Computed values

Y₂Ni₃Ga₄Al (P-4m2); r2SCAN; worst-axis resistivity scaling figure of merit ρ_0 × λ 33.1 ×10⁻¹⁶ Ω m²
Zr₄AlSn (I422); r2SCAN; worst-axis resistivity scaling figure of merit ρ_0 × λ 18.3 ×10⁻¹⁶ Ω m²
Y₂VRu₅Si₂ (P4/mbm); r2SCAN; worst-axis resistivity scaling figure of merit ρ_0 × λ 44.7 ×10⁻¹⁶ Ω m²
Au3Zn2Al2 (C2/m); r2SCAN; worst-axis resistivity scaling figure of merit ρ_0 × λ 12.6 ×10⁻¹⁶ Ω m²